{"formula": "AlRh3Ce2", "sg": "R-3m, rhombohedral", "xc": "GGA-PBEsol", "remark": "without LO-TO splitting", "top optical phonon [cm⁻¹]": 389}